| compound | case | method | remark | d_min(H–host) [Å] | coordination number of H |
|---|---|---|---|---|---|
| excess hydrogen atom in a-Cu60Zr40 | energetically preferred site, mean of the cells | r2SCAN | a learned potential made the glass | 2.05 | 4 |